compound	symmetry	functional	result
AgZn2GaSe4	I-42m	r2SCAN+rVV10	density 5.53 g/cm³; energy above competing phases 9 meV/atom; cohesive energy 3.21 eV/atom
ScInS3(001) surface	Fddd	DFT-r2SCAN	surface energy 0.47 J/m²
PdThS2	P3m1	rev-vdW-DF2	energy of formation -1.46 eV per atom
Y2SeS2	Pnma	DFT-r2SCAN	bulk modulus 77 GPa
CaTiAs2	R-3m	the RPA on a second structure type (on r2SCAN's orbitals)	relative energy of the chalcopyrite form by the RPA 327 meV per atom; absolute RPA energy difference from the chalcopyrite form 327 meV per atom
RuVTe3	P2_1/m	DFT-HSE06	computed band gap 0.00 eV
V3Si2O8	Cmce	DFT-HSE06	computed least direct gap 1.88 eV; density 4.28 g/cm³; energy above competing phases 50 meV/atom
Ba2H3Br(11-20) surface	P-3m1	DFT-r2SCAN	surface energy 0.45 J/m²
CaRu2Ge2	I4/mmm	the RPA on formation and cohesion (on r2SCAN's orbitals)	formation energy by the RPA -0.48 eV per atom; cohesive energy by the RPA 4.97 eV per atom
Sr2(CN2)Cl2	C2/m	r2SCAN+rVV10	energy of formation -1.87 eV per atom
Rb2KAsF6	Fm-3m	DFT-r2SCAN	density 3.54 g/cm³; energy above competing phases 76 meV/atom; cohesive energy 3.71 eV/atom
BaPt2S3	P4_12_12	DFT-r2SCAN	energy to give off solid S 1.09 eV per S atom; mass that the first step gives off as S 10.3 %